bare W(110) slab, one impact of a neutral 50 eV Ar atom, angle to normal: 75°, impact parameters: 1.83 Å and 1.43 Å (two top-layer W atoms), slab temperature: 0 K by r2SCAN molecular dynamics (remark: one trajectory, not a mean) -> largest depth attained by Ar along the inward normal from the uppermost host atom (negative above it) -1.79 Å, distance of closest approach between the projectile and any W atom 2.03 Å, max. recoil KE of any W slab atom 0.29 eV
bare MgO(100), one impact of a neutral 35 eV Ar atom, incident along the normal, aimed at a point 0.1 Å from the highest Mg atom, on a line that passes 0.10 Å from Mg at the top and 0.09 Å from O 2.1 Å below the top, slab at 0 K by r2SCAN molecular dynamics (remark: one trajectory, not a mean) -> largest depth attained by Ar along the inward normal from the uppermost host atom (negative above it) -0.81 Å, distance of closest approach between the projectile and any Mg atom 1.43 Å, distance of closest approach between the projectile and any O atom 2.26 Å